First-principles data

r2SCAN ΔSCF on r2SCAN+rVV10 geometries gives a surface Ti atom (bonded to 5 O, and to O of the adsorbate; 1.4 Å below the adsorbate-free surface's top heavy atom) beside the adsorbed product of the step O-TiF3* + H2O → O-TiF2(OH)* + HF (earlier: TiF4 binds at O-H and loses F as HF) on hydroxylated anatase TiO2(001), with 4.7 terminal OH per nm² (coverage 0.78 per nm²) (remark: its lab check passed, but had no case like this; the real surface's full reconstruction is left out; its calibration, in a metal, may not carry over; the product may have lower forms; less sure for a transition metal in a compound) a Ti 2p3/2 binding energy (referenced to the vacuum level of the adsorbate-free surface, calibrated to one measured line) of 463.43 eV.

PBEsol ΔSCF on r2SCAN+rVV10 geometries predicts that a surface Ti atom (bonded to H and 5 N; 0.1 Å above the adsorbate-free surface's top heavy atom; one of 2 alike) beside the adsorbed product of the step B2H6 → H* + B2H5* (B2H6 dissociates at its B-H bond) on clean TiN(100) surface (0.86 nm⁻² coverage) (remark: its lab check passed, but had no case like this; its calibration, in a metal, may not carry over; the product may have lower forms) has a BE(Ti 2p3/2) relative to the Fermi edge with single-line experimental calibration of 454.89 eV.

r2SCAN ΔSCF on r2SCAN+rVV10 geometries gives a surface Ti atom (bonded to 10 Ti, and to Si of the adsorbate; 0.3 Å below the adsorbate-free surface's top heavy atom) beside the adsorbed product of the step SiH4 → SiH3* + H* on clean Ti(0001) (0.84 nm⁻² coverage) (remark: its lab check passed, but had no case like this; the product may have lower forms) a BE(Ti 2p3/2) relative to the Fermi edge with single-line experimental calibration of 453.33 eV, a binding energy offset of the titanium 2p3/2 photoemission peak from the substrate's own peak of -0.40 eV, a Ti 2p3/2 CLS in the initial-state approximation, relative to the substrate peak of -0.40 eV and a Ti 2p3/2 final-state shift vs. the substrate line of 0.00 eV.